Simulation summary

## amorphous HfO2 with 6.7 OH per nm², then modified (added HF: 1.7 per nm²), recoil ejection of HfF(OH) from the surface, single-trajectory MD, 10.69 eV recoil of the whole HfF(OH) group along the outward surface normal, 4 Hf-O bonds to the surface, Hf 2.06 Å below the highest atom, 1.19 nm² cell, 0 K, departing fragment including ligands taken along by the kicked atoms and excluding any that broke off
r2SCAN molecular dynamics results
remark: may be off, as the trajectory didn't conserve energy well; a learned potential made the glass
Δz(t = 17.8 fs) of the outgoing fragment: 0.53 Å
Δz(t = 37.3 fs) of the outgoing fragment: 1.02 Å
Δz(t = 64.3 fs) of the outgoing fragment: 1.50 Å
Δz(t = 106.3 fs) of the outgoing fragment: 2.01 Å
Δz(t = 155.8 fs) of the outgoing fragment: 2.50 Å
Δz(t = 210.41 fs) of the outgoing fragment: 3.00 Å